Compound & Symmetry & Functional & Remark & Magnetic moment [μB/atom] \\
\hline
Mg2Fe2Se5 & P2/c & r2SCAN+rVV10 & - & 0.0 \\
GaO2Sc & No. 14 & r²SCAN & - & 0.0 \\
AgO5SmU & No. 61 & r²SCAN & 4f moments left out & 0.0 \\
CoN4Sc2V & No. 31 & r²SCAN & - & 0.0 \\
CoS6Sc2Sr & No. 8 & r²SCAN & the magnetic order is undecided & 0.1 \\
HfFeSi3 & C2221 & r²SCAN & - & 0.0 \\
Nb5N2 & R-3m & r²SCAN & - & 0.0 \\
NO7TiV & No. 59 & r2SCAN+rVV10 & - & 0.0 \\
CuLa2O4 & No. 64 & r²SCAN & - & 0.0 \\
C18Os8Ta21 & No. 147 & r²SCAN & the magnetic order is undecided & 0.0 \\
BaH6MnRu & No. 9 & r²SCAN & - & 0.0 \\
CoNSr & No. 131 & r²SCAN & - & 0.0 \\
Ca2Nd2OSb2 & No. 139 & r²SCAN & 4f moments left out & 0.0 \\
CuInSn2SiN4 & R3m & r2SCAN+rVV10 & - & 0.0 \\
Ge3MoSr3V2 & No. 51 & r²SCAN & - & 0.0 \\
Fe2SiTa3 & No. 2 & r²SCAN & - & 0.0 \\
FeIrSiTi & No. 216 & r²SCAN & - & 0.0 \\
GaIn2Mg & No. 194 & r²SCAN & - & 0.0 \\
CGaTi3 & No. 63 & r²SCAN & - & 0.0 \\
Ca2CuSe3 & No. 36 & r²SCAN & - & 0.0 \\
Sb2Se5Sn2 & No. 164 & optB86b-vdW & - & 0.0 \\
CGaHf & No. 129 & r²SCAN & - & 0.0 \\
AlCrN4Zn3 & No. 14 & r²SCAN & - & 0.0 \\
BeMgS2 & No. 156 & r2SCANh & - & 0.0 \\
Fe2Se3Te & No. 6 & r2SCAN+rVV10 & - & 0.0 \\
BiNaZn & No. 129 & r2SCAN+rVV10 & - & 0.0 \\
Ni2O6RuSn & No. 31 & r2SCAN+U+rVV10 & - & 0.0 \\
Cu3LiMn5O12 & No. 10 & r2SCAN+U & - & 0.7 \\
Au3P2Y & No. 63 & r2SCAN+rVV10 & - & 0.0 \\
Al3Sb3Si4 & No. 4 & r2SCAN+rVV10 & - & 0.0 \\
Ni3Sc2Si & No. 194 & r²SCAN & - & 0.0 \\
CRuW2 & No. 194 & r²SCAN & - & 0.0 \\